1. hexagonal Mo₃Zn₂O₈ [P6₃mc]: r2SCAN+U volumetric mass density 6.35 g/cm3, energy relative to competing phases 94 meV per atom
2. orthorhombic Ag₂AsSe₃ [Imm2]: DFT-r2SCAN volumetric mass density 5.66 g/cm3, energy relative to competing phases 38 meV per atom, cohesion energy 2.80 eV per atom, Fermi-level density of states 0.47 per eV per atom
3. ZnHfN2 [P3m1]: DFT-r2SCAN volumetric mass density 9.37 g/cm3, energy relative to competing phases -69 meV per atom, cohesion energy 5.53 eV per atom
4. tetragonal Ga₂GeO₅ [I4₁/amd]: DFT-r2SCAN volumetric mass density 5.23 g/cm3, energy relative to competing phases 73 meV per atom, cohesion energy 4.84 eV per atom; vs measured: Ga2GeO5 (Pnnm): density = 4.98 g/cm³
5. CaMgFe2Ti4O12 [Immm]: r2SCAN+U volumetric mass density 4.46 g/cm3, energy relative to competing phases 42 meV per atom
6. V3N2 [P31m]: DFT-r2SCAN volumetric mass density 6.18 g/cm3, energy relative to competing phases 74 meV per atom, cohesion energy 5.84 eV per atom, Fermi-level density of states 0.55 per eV per atom
7. orthorhombic ZrHf₂Sb [Cmcm], no spin: DFT-r2SCAN volumetric mass density 10.54 g/cm3, cohesion energy 5.62 eV per atom, Fermi-level density of states 0.714 per eV per atom
8. orthorhombic Cd₂Au₃K [Cmcm]: DFT-r2SCAN volumetric mass density 9.45 g/cm3, energy relative to competing phases -6 meV per atom, cohesion energy 2.50 eV per atom, Fermi-level density of states 0.22 per eV per atom
9. triclinic Cu₃K₂Ge₅O₁₄ [P1̄]: r2SCAN+U volumetric mass density 4.37 g/cm3, energy relative to competing phases 16 meV per atom
10. AgCd2AlSe4 [Pmn21]: DFT-r2SCAN volumetric mass density 5.25 g/cm3, energy relative to competing phases -1 meV per atom, cohesion energy 3.09 eV per atom
11. tetragonal Ru₂LuP₂ [I4/mmm]: DFT-r2SCAN volumetric mass density 9.62 g/cm3, energy relative to competing phases -11 meV per atom, cohesion energy 5.81 eV per atom, Fermi-level density of states 0.35 per eV per atom
12. hexagonal InAu [P6₃/mmc]: DFT-r2SCAN volumetric mass density 11.59 g/cm3, energy relative to competing phases -20 meV per atom, cohesion energy 3.19 eV per atom, Fermi-level density of states 0.41 per eV per atom
13. rhombohedral Ge₃Te₄ [R3̄m]: r2SCAN+D4 volumetric mass density 6.30 g/cm3, energy relative to competing phases 35 meV per atom, Fermi-level density of states 0.62 per eV per atom
14. trigonal ScBiTeO₆ [P3̄1c]: DFT-r2SCAN volumetric mass density 6.53 g/cm3, energy relative to competing phases 18 meV per atom, cohesion energy 4.80 eV per atom
15. ZnN2H4Te [P1], no spin: r2SCAN+D4 volumetric mass density 3.63 g/cm3
16. cubic langbeinite Na₂Mg₂S₃O₁₂: DFT-r2SCAN volumetric mass density 2.70 g/cm3, energy relative to competing phases 26 meV per atom, cohesion energy 4.60 eV per atom
17. tetragonal In₃Rh₄Sc [I4/mmm]: r2SCAN+rVV10 volumetric mass density 10.26 g/cm3, energy relative to competing phases 0 meV per atom, cohesion energy 5.17 eV per atom, Fermi-level density of states 0.39 per eV per atom
18. 1T-SiS2 [P-3m1]: DFT-r2SCAN volumetric mass density 2.63 g/cm3, energy relative to competing phases 132 meV per atom, cohesion energy 4.15 eV per atom; vs measured: SiS2 (Ibam): density = 2020 kg/m³ (298 K), cohesive energy = 4.21 eV per atom (heats of formation)
19. orthorhombic SnZrTe₄ [Cmc2₁]: DFT-r2SCAN volumetric mass density 5.92 g/cm3, energy relative to competing phases -7 meV per atom, cohesion energy 3.65 eV per atom
20. monoclinic ZnBa₂O₃ [C2/c]: r2SCAN+rVV10 volumetric mass density 6.26 g/cm3, energy relative to competing phases -32 meV per atom, cohesion energy 4.97 eV per atom
21. Sc6SiS5 [C2/m]: DFT-r2SCAN volumetric mass density 3.48 g/cm3, energy relative to competing phases 3 meV per atom, cohesion energy 5.55 eV per atom, Fermi-level density of states 0.42 per eV per atom
22. orthorhombic ScBiO₄ [Cmmm]: DFT-r2SCAN volumetric mass density 6.83 g/cm3, energy relative to competing phases 24 meV per atom, cohesion energy 5.06 eV per atom
23. orthorhombic Al₃Sc₇ [Immm]: DFT-PBEsol volumetric mass density 3.14 g/cm3, energy relative to competing phases 13 meV per atom, Fermi-level density of states 1.31 per eV per atom
24. rhombohedral CuGeAsS [R3m]: DFT-r2SCAN volumetric mass density 5.03 g/cm3, energy relative to competing phases -18 meV per atom, cohesion energy 3.65 eV per atom